Calculated properties

At the r2SCAN+rVV10 level, Rb2AgCl7 (C2/m) shows a ΔHf of -1.2 eV per atom.
At the r2SCAN level, W2Co21B6 (Fm-3m) shows a ΔHf of -0.1 eV per atom.
According to r2SCAN+rVV10, CdSn2O2BrCl (Cm) has a ΔHf of -1.3 eV per atom.
According to r2SCAN, Y2AlSn2 (Immm) has a ΔHf of -0.6 eV per atom.
According to r2SCAN+rVV10, Y6RuTe5 (C2/m) has a ΔHf of -1.4 eV per atom.
According to r2SCAN, BaMg4Ag4 (I4/m) has a ΔHf of -0.1 eV per atom.
According to r2SCAN, BaCa2LaRu (P4/mmm) has a ΔHf of -0.1 eV per atom.
According to r2SCAN, Ta2NiZn3 (P63/mmc) has a ΔHf of -0.2 eV per atom.
According to r2SCAN, ScZr3N (P21/c) has a ΔHf of -0.8 eV per atom.
At the r2SCAN+U level, LiSrPuBr6 (P-31c) shows a ΔHf of -2.1 eV per atom.
According to r2SCAN, Zr2Rh3In2 (R-3m) has a ΔHf of -0.8 eV per atom.
At the r2SCAN level, LaIr3P2 (C2/m) shows a ΔHf of -0.9 eV per atom.
According to r2SCAN, Zr6CO (P-31c) has a ΔHf of -1.0 eV per atom.
At the r2SCAN level, V3Cr2Rh (P4/mmm) shows a ΔHf of -0.2 eV per atom.
At the r2SCAN+rVV10 level, Cs5TaO4F2 (Amm2) shows a ΔHf of -2.6 eV per atom.
At the r2SCAN level, Mn3InSb5 (P6/mmm) shows a ΔHf of 0.0 eV per atom.
At the r2SCAN level, Ag3Ga8Al2 (C2/m) shows a ΔHf of 0.1 eV per atom.
According to r2SCAN+U, Sr3Co2RhO9 (C2) has a ΔHf of -1.9 eV per atom.
At the r2SCAN level, Sc4PdZn2Ga (R-3m) shows a ΔHf of -0.6 eV per atom.
According to r2SCAN+U+rVV10, Ag2Cu2Cl7 (P-1) has a ΔHf of -0.6 eV per atom.
According to r2SCAN, YScHf (Cmcm) has a ΔHf of 0.1 eV per atom.
According to r2SCAN, Ti6Ni7Ga16 (Fm-3m) has a ΔHf of -0.5 eV per atom.
According to r2SCAN+U, AgCr(SeO3)2 (Pna21) has a ΔHf of -1.2 eV per atom.
According to r2SCAN+U, CaAgCu2Cl6 (P-1) has a ΔHf of -1.3 eV per atom.